DFT results

According to r²SCAN ΔSCF on r²SCAN+rVV10 geometries, a surface W atom (bonded to O and 10 W, and to C of the adsorbate; 1.1 Å below the adsorbate-free surface's top heavy atom) beside the adsorbed product of the step ZnEt2 → ZnEt* + Et* on W(110)-(2×1)-O (θ = 1/2, 3-fold hollow sites) (coverage = 0.88/nm2) (remark: its lab check passed, but had no case like this; the product may have lower forms) has a W 4f7/2 core-level binding energy relative to EF (calibrated against one experimental peak) of 31.59 eV, an EB(W 4f7/2) − EB(substrate W 4f7/2) of 0.20 eV, a W 4f7/2 initial-state shift vs. the substrate line of 0.29 eV and a final-state contribution to the W 4f7/2 core-level shift relative to the substrate peak of -0.09 eV.